When YZnPS (space group R3̄m) is calculated with rev-vdW-DF2, the bulk modulus is 48 GPa.
When Lu₂PdPtSi₂ (space group Pc) is calculated with PET-MAD-S 1.6 (machine-learned potential), the bulk modulus is 114 GPa.
We ran MACE-MPA-0 (machine-learned potential) on SrAgVTe3 (space group P21/m) and found that its bulk modulus is 37 GPa.
When InGa₂Sb₃ (space group C222₁) is calculated with MACE-MPA-0 (machine-learned potential), the bulk modulus is 46 GPa.
When Nb4Co5NiAl2 (space group Amm2) is calculated with DFT-r2SCAN, the bulk modulus is 219 GPa.
We ran AM05 on SrPtZn (space group P63/mmc) and found that its bulk modulus is 66 GPa.
We ran DFT-PBEsol on RbScHgBr6 (space group P312) and found that its bulk modulus is 13 GPa.
When K₃Ag₂AuAs₂ (space group C2/m) is calculated with DFT-r2SCAN, the bulk modulus is 27 GPa.
When La3CoAl3Si2 (space group P-62m) is calculated with DFT-PBEsol, the bulk modulus is 83 GPa.
We ran MACE-MPA-0 (machine-learned potential) on Y₈Ag₂Ga (space group C2/m) and found that its bulk modulus is 53 GPa.
When Zr₂Pd₂Cu₂GaAl (space group P4̄m2) is calculated with DFT-HSE06, the bulk modulus is 146 GPa.
When Cu2HfSe3 (space group P21/m) is calculated with PET-MAD-S 1.6 (machine-learned potential), the bulk modulus is 42 GPa.
We ran DFT-PBEsol on K3Na3AsP2H3 (space group R3) and found that its bulk modulus is 18 GPa.
When Ru₅Ir₆Co (space group Immm) is calculated with DFT-PBEsol, the bulk modulus is 350 GPa.
When MoNi₄ (space group I4/m) is calculated with MACE-MPA-0 (machine-learned potential), the bulk modulus is 221 GPa.
When MnPd₄Cu₄ (space group I4/mmm) is calculated with DFT-PBEsol, the bulk modulus is 178 GPa.
We ran DFT-r2SCAN on BaSrPt₂Te₂ (space group Imm2) and found that its bulk modulus is 64 GPa.
When Sc4HfN4 (space group R-3m) is calculated with MACE-MPA-0 (machine-learned potential), the bulk modulus is 168 GPa.
We ran DFT-PBEsol on Y₆ZnSe₅ (space group C2/m) and found that its bulk modulus is 78 GPa.
When MgZn₄S₄Te (space group R3m) is calculated with PET-MAD-S 1.6 (machine-learned potential), the bulk modulus is 64 GPa.
When RbAg₂AuSe₂ (space group C2/m) is calculated with SG4, the bulk modulus is 12 GPa.
We ran PET-MAD-S 1.6 (machine-learned potential) on Rb₂TeBr₃ClI₂ (space group Cm) and found that its bulk modulus is 11 GPa.
We ran r2SCAN+D3(BJ) on BrI (space group Cmcm) and found that its bulk modulus is 10 GPa.
When AlP3 (space group R-3m) is calculated with PET-OMAD-S (machine-learned potential), the bulk modulus is 73 GPa.